First-principles data

- amorphous oxide with a metal composition of In:Ga:Zn = 1:1:2, metal atom (of those within 4 Å) whose 1s level changes most at an O vacancy (charge +2): LAK ΔSCF on r²SCAN geometries (remark: not checked against measurements; a learned potential made the glass; some sites aren't minima in HSE06; most sites include a lasting rearrangement of the glass) 1σ of the Ga 2p CLS (N = 4 sites with Ga as that atom) 0.35 eV
- reduced-density amorphous InGaZnO$_4$ (ρ = 5.53 g cm⁻³), nearest metal to an H on metal at an O vacancy holding one H (charge -1; with two electrons trapped on metals): r²SCAN ΔSCF (remark: not checked against measurements; a learned potential made the glass; some sites may ionize in a larger cell; some sites aren't minima in HSE06; some sites include a lasting rearrangement of the glass; most sites are probably less stable than at charge +1) 1σ of the Ga 2p CLS (N = 14 sites with Ga as that atom) 0.36 eV
- amorphous In-Ga oxide (In:Ga = 1:5), nearest metal to an H on metal at interstitial H (charge -1): HSE06 ΔSCF on r²SCAN geometries (remark: not checked against measurements; a learned potential made the glass; some sites include a lasting rearrangement of the glass; most sites probably have a lower form) 1σ of the Ga 2p CLS (N = 8 sites with Ga as that atom) 0.12 eV
- amorphous In-Ga mixed oxide with a molar In-to-Ga ratio of 1:1, nearest metal to an H on metal at an O vacancy holding one H (charge -1; with two electrons trapped on metals): r²SCAN ΔSCF (remark: not checked against measurements; a learned potential made the glass; some sites may ionize in a larger cell; most sites are probably less stable than at charge +1) 1σ of the Ga 2p CLS (N = 7 sites with Ga as that atom) 0.16 eV
- amorphous oxide with a metal composition of In:Ga:Zn = 2:3:1, nearest metal to an H on metal at an O vacancy holding one H (charge +1): LAK ΔSCF on r²SCAN geometries (remark: not checked against measurements; a learned potential made the glass; some sites include a lasting rearrangement of the glass) 1σ of the Ga 2p CLS (N = 6 sites with Ga as that atom) 0.18 eV
- amorphous oxide with a metal composition of In:Ga:Zn = 2:2:1, metal with a share of the trapped electrons at interstitial H (charge -1; with two electrons trapped on metals): HSE06 ΔSCF on r²SCAN geometries (remark: not checked against measurements; a learned potential made the glass; some sites may ionize in a larger cell; some sites aren't minima in HSE06; some sites include a lasting rearrangement of the glass; most sites are probably less stable than at charge +1) 1σ of the Ga 2p CLS (N = 10 sites with Ga as that atom) 0.12 eV, 1σ of the In 3d CLS (N = 39 sites with In as that atom) 0.26 eV, 1σ of the Zn 2p CLS (N = 6 sites with Zn as that atom) 0.07 eV
- amorphous oxide with a metal composition of In:Ga:Zn = 1:1:4, nearest metal to an H on metal at an O vacancy holding one H (charge -1; with two electrons trapped on metals): LAK ΔSCF on r²SCAN geometries (remark: not checked against measurements; a learned potential made the glass; most sites may ionize in a larger cell; some sites include a lasting rearrangement of the glass; most sites are probably less stable than at charge +1) 1σ of the Ga 2p CLS (N = 4 sites with Ga as that atom) 0.23 eV, 1σ of the Zn 2p CLS (N = 8 sites with Zn as that atom) 0.25 eV
- amorphous Ga-Zn mixed oxide with a molar Ga-to-Zn ratio of 5:1, metal with a share of the trapped electrons at an O vacancy holding one H (charge -1; with two electrons trapped on metals): HSE06 ΔSCF on r²SCAN geometries (remark: not checked against measurements; a learned potential made the glass; most sites are probably less stable than at charge +1) 1σ of the Ga 2p CLS (N = 12 sites with Ga as that atom) 0.18 eV
- amorphous In-Ga-Zn oxide (In:Ga:Zn = 1:2:1), metal with a share of the trapped electrons at an O vacancy holding one H (charge -1; with two electrons trapped on metals): r²SCAN ΔSCF (remark: not checked against measurements; a learned potential made the glass; some sites may ionize in a larger cell; some sites aren't minima in HSE06; some sites include a lasting rearrangement of the glass; most sites are probably less stable than at charge +1) 1σ of the Ga 2p CLS (N = 8 sites with Ga as that atom) 0.25 eV, 1σ of the In 3d CLS (N = 11 sites with In as that atom) 0.18 eV
- amorphous oxide with a metal composition of In:Ga:Zn = 1:3:6, nearest metal to an H on metal at an O vacancy holding one H (charge +1): HSE06 ΔSCF on r²SCAN geometries (remark: not checked against measurements; a learned potential made the glass; some sites include a lasting rearrangement of the glass) 1σ of the Ga 2p CLS (N = 8 sites with Ga as that atom) 0.28 eV
- amorphous oxide with a metal composition of In:Ga:Zn = 3:2:1, metal atom (of those within 4 Å) whose 1s level changes most at interstitial H (charge +1): LAK ΔSCF on r²SCAN geometries (remark: not checked against measurements; a learned potential made the glass) 1σ of the Ga 2p CLS (N = 4 sites with Ga as that atom) 0.34 eV
- amorphous oxide with a metal composition of In:Ga:Zn = 4:2:3, nearest metal to an H on metal at an O vacancy holding one H (charge +1): LAK ΔSCF on r²SCAN geometries (remark: not checked against measurements; a learned potential made the glass; some sites include a lasting rearrangement of the glass) 1σ of the Ga 2p CLS (N = 7 sites with Ga as that atom) 0.13 eV, 1σ of the Zn 2p CLS (N = 4 sites with Zn as that atom) 0.10 eV